Calculated properties

indium rhodium fluoride InRhF6 (R-3) | r²SCAN+U | volume per atom: 13.1 Å³ per atom
cadmium beryllium sulfide CdBeS2 (I-42d) | HSEsol | volume per atom: 18.5 Å³ per atom